Task: estimate the r²SCAN-D4//ωB97X-D3(BJ) result for the gas-phase dissociation Co(CO)2(NO)(thf) → Co(CO)2(thf) + NO (thf: tetrahydrofuran) (remark: not checked against measurements).
Answer: bond dissociation energy at 0 K 2.41 eV

Q: What does r²SCAN-D4//ωB97X-D3(BJ) give for the gas-phase dissociation YEt2(NH2) → YEt(NH2) + C2H5 (remark: not checked against measurements)?
A: The bond dissociation energy at 0 K is 2.54 eV.

Q: What does CCSD(T)//ωB97X-D3(BJ) give for the gas-phase dissociation SiMe2Ph → SiMePh + CH3 (remark: not checked against measurements)?
A: The bond dissociation energy at 0 K is 2.60 eV.

Task: estimate the r²SCAN-D4//ωB97X-D3(BJ) result for the gas-phase dissociation As(OH)(OiPr)2 → As(OiPr)2 + OH (remark: not checked against measurements).
Answer: bond dissociation energy at 0 K 3.77 eV

Task: estimate the r²SCAN-D4//ωB97X-D3(BJ) result for the gas-phase dissociation CoCp(CO)(NMe3) → CoCp(NMe3) + CO (remark: not checked against measurements; a ground state's spin is unsure).
Answer: bond dissociation energy at 0 K 1.66 eV

Task: estimate the B2GP-PLYP-D3(BJ)//ωB97X-D3(BJ) result for the gas-phase dissociation Co(vtms)(CO)(NO) → Co(CO)(NO) + SiMe3(vinyl) (vtms: vinyltrimethylsilane) (remark: not checked against measurements).
Answer: bond dissociation energy at 0 K 1.50 eV

Q: What does B2GP-PLYP-D3(BJ)//ωB97X-D3(BJ) give for the gas-phase dissociation YCp2(SH) → YCp(SH) + Cp (remark: not checked against measurements)?
A: The bond dissociation energy at 0 K is 4.81 eV.

Task: estimate the r²SCAN-D4//ωB97X-D3(BJ) result for the gas-phase dissociation LaH(OiPr)2 → LaH(OiPr) + OiPr (remark: not checked against measurements).
Answer: bond dissociation energy at 0 K 4.61 eV

Task: estimate the B2GP-PLYP-D3(BJ)//ωB97X-D3(BJ) result for gas-phase Cr(CO)₄(OH₂) fragmentation yielding Cr(CO)₃(OH₂) and CO (remark: not checked against measurements).
Answer: bond dissociation energy at 0 K 1.77 eV

Q: What does B2GP-PLYP-D3(BJ)//ωB97X-D3(BJ) give for the gas-phase dissociation MnCp(CO)(SMe2) → MnCp(SMe2) + CO (remark: not checked against measurements; spin-contaminated)?
A: The bond dissociation energy at 0 K is 1.23 eV.

Q: What does r²SCAN-D4//ωB97X-D3(BJ) give for the gas-phase dissociation Y(OH)(OEt)2 → Y(OEt)2 + OH (remark: not checked against measurements)?
A: The bond dissociation energy at 0 K is 5.09 eV.

Q: What does CCSD(T)//ωB97X-D3(BJ) give for the gas-phase dissociation Se(NHMe)(NEtMe) → Se(NEtMe) + NHMe (remark: not checked against measurements)?
A: The bond dissociation energy at 0 K is 2.07 eV.

Task: estimate the r²SCAN-D4//ωB97X-D3(BJ) result for gas-phase GaCl₂(NiPr₂) fragmentation yielding GaCl₂ and NiPr₂ (remark: not checked against measurements).
Answer: bond dissociation energy at 0 K 2.88 eV

Q: What does CCSD(T)//ωB97X-D3(BJ) give for the gas-phase dissociation W(CO)3(NH3) → W(CO)3 + NH3 (remark: not checked against measurements)?
A: The bond dissociation energy at 0 K is 1.61 eV.

Q: What does PBE0-D3(BJ)//ωB97X-D3(BJ) give for the gas-phase dissociation SiCl3(hfac) → SiCl3 + hfac (hfac: hexafluoroacetylacetonato) (remark: not checked against measurements)?
A: The bond dissociation energy at 0 K is 3.99 eV.

Q: What does PBE0-D3(BJ)//ωB97X-D3(BJ) give for the gas-phase dissociation YCl2(NHtBu) → YCl(NHtBu) + Cl (remark: not checked against measurements)?
A: The bond dissociation energy at 0 K is 5.32 eV.

Q: What does B2GP-PLYP-D3(BJ)//ωB97X-D3(BJ) give for the gas-phase dissociation MnCp(CO)(CNMe) → MnCp(CNMe) + CO (CNMe: methyl isocyanide) (remark: not checked against measurements; a ground state's spin is unsure; spin-contaminated)?
A: The bond dissociation energy at 0 K is 0.89 eV.

Q: What does B2GP-PLYP-D3(BJ)//ωB97X-D3(BJ) give for the gas-phase dissociation NiCl2(tmeda) → NiCl(tmeda) + Cl (tmeda: tetramethylethylenediamine) (remark: not checked against measurements)?
A: The bond dissociation energy at 0 K is 3.16 eV.

Q: What does r²SCAN-D4//ωB97X-D3(BJ) give for the gas-phase dissociation Pt(CO)3(py) → Pt(CO)2(py) + CO (py: pyridine) (remark: not checked against measurements)?
A: The bond dissociation energy at 0 K is 0.89 eV.

Task: estimate the r²SCAN-D4//ωB97X-D3(BJ) result for the gas-phase dissociation ScH(NMe2)2 → Sc(NMe2)2 + H (remark: not checked against measurements).
Answer: bond dissociation energy at 0 K 3.09 eV